formula & system & functional & remark & result \\
\hline
the 180° domain wall on (10-10) in wurtzite CdS & the zigzag inversion boundary IDB* & r2SCAN+rVV10 & not checked against measurements & wall energy 118.4 mJ/m²; barrier for the whole wall to move one step 176.4 mJ/m²; field that removes the barrier for the whole wall to move at 0 K 19 MV/cm; change in polarization across the wall 105.7 μC/cm² \\
(100) 180° DW in polar Pca21-phase ZrO$_2$ & polar layers offset by ½ cell, tetragonal pattern unchanged, biaxial strain -2% in the plane normal to the polar axis & LDA on r2SCAN+rVV10 geometries & not checked against measurements; the cell's two walls may interact & wall energy 309.9 mJ/m²; barrier for the whole wall to move one step (with oxygen staying in its cation tetrahedron) 27.7 mJ/m² \\
180° ferroelectric domain wall lying in the (21$\bar{3}$0) plane of wurtzite Al$_{0.917}$Y$_{0.083}$N & kinked IDB*, kink spacing 2½ cells, migrating by kink motion, single random configuration of 216 sites & r2SCAN on r2SCAN+rVV10 geometries & not checked against measurements & wall energy 257 mJ/m² \\
(010) 180° DW in polar Pca21-phase HfO$_2$ & tetragonal distortion pattern preserved, polar layers offset by half a unit cell, strain perpendicular to the polar axis of +3% along a and 0% along b & LDA on r2SCAN+rVV10 geometries & not checked against measurements & wall energy 390 mJ/m²; barrier for the whole wall to move one step (with oxygen staying in its cation tetrahedron) 25.0 mJ/m² \\
180° ferroelectric domain wall lying in the (10$\bar{1}$0) plane of wurtzite ZnO & zigzag IDB*, +2% biaxial strain in the c-plane & PBEsol & not checked against measurements & wall energy 139.9 mJ/m²; barrier for the whole wall to move one step 171.5 mJ/m²; change in polarization across the wall 153.9 μC/cm² \\
180° ferroelectric domain wall lying in the (10$\bar{1}$0) plane of wurtzite Al$_{0.796}$La$_{0.204}$N & zigzag inversion domain boundary (IDB*), single random configuration of 216 sites & LDA on r2SCAN+rVV10 geometries & not checked against measurements & wall energy 147 mJ/m²; mean barrier for the wall to move one step, held flat 457 mJ/m² \\
90° H-T (head-to-tail) DW with wall plane (011) in Hf$_{0.75}$Zr$_{0.25}$O$_2$ (Pca2_1, No. 29) & a twin that exchanges b and c, by the operation (a,c,b), cations ordered with one Zr in each 12-atom cell & r2SCAN+rVV10 & not checked against measurements & wall energy 351.4 mJ/m²; barrier for the whole wall to move one step (with oxygen staying in its cation tetrahedron) 12.8 mJ/m²; field that removes the barrier for the whole wall to move at 0 K (with oxygen staying in its cation tetrahedron) 1.1 MV/cm; change in polarization across the wall (with oxygen staying in its cation tetrahedron) 76.6 μC/cm²; expansion across the wall 10 pm \\
180° ferroelectric domain wall lying in the (11$\bar{2}$0) plane of wurtzite Al$_{0.667}$Gd$_{0.333}$N & armchair 180° wall, one random site decoration, 240 sites & HSE06 on r2SCAN+rVV10 geometries & not checked against measurements & wall energy 211 mJ/m²; mean barrier for the wall to move one step, held flat 184 mJ/m² \\
the 180° domain wall on (11-20) in wurtzite AlN & the armchair inversion boundary & r2SCAN+rVV10 & not checked against measurements & wall energy 299 mJ/m²; barrier for the whole wall to move one step 305.3 mJ/m²; field that removes the barrier for the whole wall to move at 0 K 28 MV/cm; change in polarization across the wall 269.7 μC/cm² \\
(010) 180° DW in polar Pca21-phase Zr$_{0.982}$Si$_{0.018}$O$_2$ & wall type with switched tetragonal distortion and zero relative shift of the polar layers, equivalent locally to Pbca, one random distribution of the cations, 168 sites in the model & r2SCAN on r2SCAN+rVV10 geometries & not checked against measurements & wall energy -1 mJ/m² \\
180° ferroelectric domain wall lying in the (21$\bar{3}$0) plane of wurtzite CuI & an IDB* broken by a kink at every 2.5 cells, which steps forward by shifting these kinks along & LDA on r2SCAN+rVV10 geometries & not checked against measurements; a lower form on the path isn't counted & wall energy 19.1 mJ/m²; barrier for the whole wall to move one step 54.9 mJ/m² \\
180° ferroelectric domain wall lying in the (10$\bar{1}$0) plane of wurtzite Zn$_{0.750}$Cd$_{0.250}$O & zigzag inversion domain boundary (IDB*), single random configuration of 216 sites & r2SCAN on r2SCAN+rVV10 geometries & not checked against measurements & wall energy 136 mJ/m²; mean barrier for the wall to move one step, held flat 214 mJ/m² \\
(010) 180° DW in polar Pca21-phase Hf$_{0.875}$Ti$_{0.125}$O$_2$ & wall type with switched tetragonal distortion and zero relative shift of the polar layers, equivalent locally to Pbca, one random distribution of the cations, 168 sites in the model & r2SCAN on r2SCAN+rVV10 geometries & not checked against measurements & wall energy -9 mJ/m²; mean barrier for the wall to move one step, held flat (with oxygen crossing the cation plane) 230 mJ/m² \\
180° ferroelectric domain wall lying in the (31$\bar{4}$0) plane of wurtzite GaN & kinked IDB*, kink spacing 3½ cells, migrating by kink motion, -2% biaxial strain perpendicular to the polar axis & r²SCAN & not checked against measurements & wall energy 402.3 mJ/m²; barrier for the whole wall to move one step 179.6 mJ/m²; change in polarization across the wall 283.6 μC/cm² \\
(100) 180° DW in the tetragonal phase of PbTi$_{0.500}$Zr$_{0.500}$O$_3$ & one random 180-site configuration & LDA on r2SCAN+rVV10 geometries & not checked against measurements; the walls aren't all flat & wall energy 113 mJ/m² \\
180° ferroelectric domain wall lying in the (11$\bar{2}$0) plane of wurtzite Ga$_{0.817}$Sc$_{0.183}$N & armchair 180° wall, one random site decoration, 240 sites & HSE06 on r2SCAN+rVV10 geometries & not checked against measurements & wall energy 287 mJ/m²; mean barrier for the wall to move one step, held flat 252 mJ/m² \\
the 180° domain wall on (10-10) in wurtzite Al0.954Sc0.046N & the zigzag inversion boundary IDB*, one random arrangement of 216 sites & HSE06 on r2SCAN+rVV10 geometries & not checked against measurements & wall energy 225 mJ/m²; mean barrier for the wall to move one step, held flat 518 mJ/m² \\
180° ferroelectric domain wall lying in the (10$\bar{1}$0) plane of wurtzite BeO & zigzag IDB*, -2% biaxial strain in the c-plane & HSE06 on r2SCAN+rVV10 geometries & not checked against measurements & wall energy 225.7 mJ/m²; barrier for the whole wall to move one step 576.8 mJ/m² \\
(100) 180° DW in polar Pca21-phase Hf$_{0.5}$Zr$_{0.5}$O$_2$ & with the tetragonal pattern kept and the polar layers in register, cations ordered in planes that alternate along c, at -3% biaxial strain across the polar axis & r2SCAN+rVV10 & not checked against measurements; the cell's two walls differ & wall energy 314.1 mJ/m²; barrier for the whole wall to move one step (with oxygen staying in its cation tetrahedron) 63.1 mJ/m²; field that removes the barrier for the whole wall to move at 0 K (with oxygen staying in its cation tetrahedron) 5.0 MV/cm \\
the 180° domain wall on (21-30) in wurtzite MgTe & an IDB* with a kink every 2½ cells, whose step moves those kinks, at -3% biaxial strain across the polar axis & HSE06 on r2SCAN+rVV10 geometries & not checked against measurements & wall energy 92.5 mJ/m²; barrier for the whole wall to move one step 67.9 mJ/m² \\
(010) 180° DW in polar Pca21-phase Hf$_{0.929}$Si$_{0.071}$O$_2$ & wall type with switched tetragonal distortion and zero relative shift of the polar layers, equivalent locally to Pbca, one random distribution of the cations, 168 sites in the model & HSE06 on r2SCAN+rVV10 geometries & not checked against measurements & wall energy 39 mJ/m² \\
the 180° domain wall on (11-20) in wurtzite Zn0.750Cd0.250O & the armchair inversion boundary, one random arrangement of 240 sites & r2SCAN on r2SCAN+rVV10 geometries & not checked against measurements & wall energy 172 mJ/m²; mean barrier for the wall to move one step, held flat 118 mJ/m² \\
the 180° domain wall on (10-10) in wurtzite Al0.833Sc0.167N & the zigzag inversion boundary IDB*, one random arrangement of 216 sites & r2SCAN+rVV10 & not checked against measurements & wall energy 208 mJ/m²; mean barrier for the wall to move one step, held flat 466 mJ/m² \\
the 180° domain wall on (010) in polar orthorhombic (Pca21) Hf0.750Ti0.250O2 & with the tetragonal pattern reversed and the polar layers in register, which is locally Pbca, one random arrangement of 168 sites & r2SCAN on r2SCAN+rVV10 geometries & not checked against measurements & wall energy 12 mJ/m²; mean barrier for the wall to move one step, held flat (with oxygen crossing the cation plane) 236 mJ/m² \\